DFT results

a collision-limit estimate on ωB97M(2)//PBE0-D3(BJ) with Lindemann falloff predicts that the gas-phase reaction SiCl2I2 → SiCl2I + I (remark: not checked against measurements) has a lg(k_upper / s⁻¹) at 300 °C, 100 Pa of N2 of -11.2.

transition-state theory on PBE0-D3(BJ) with Lindemann falloff predicts that the gas-phase reaction Al(MeCp)Cl2 → AlHCl2 + cyclo[C(CH2)CHCHCHCH] (remark: the same calculation in ωB97M-V missed its lab check on main-group rates; the saddle lies below the separated products; a bond opens before this saddle, over an unknown barrier) has a lg(k_upper / s⁻¹) at 300 °C, 100 Pa of N2 of -6.3.